Computed values

hexagonal Ti3Al(20-21)/tetragonal Cu2ZnSiTe4(103) / r2SCAN+rVV10 with HSE06 band edges (remark: this method failed a lab check: a barrier's change between two metals on one substrate) / electron barrier 0.44 eV / hole barrier 0.43 eV
YF3(010)/Pt(001) interface / r2SCAN+rVV10 with HSE06 band edges / electron barrier 4.71 eV
cubic Ni(111)/trigonal Pr2O3(0001) / r2SCAN+rVV10 with HSE06 band edges (remark: this method failed a lab check: a barrier's change between two metals on one substrate; 4f levels left out) / electron barrier 1.89 eV / hole barrier 3.31 eV
TiAl2 on Si(111) / r2SCAN with HSE06 band edges (remark: this method failed its lab check) / electron barrier 0.26 eV / hole barrier 0.85 eV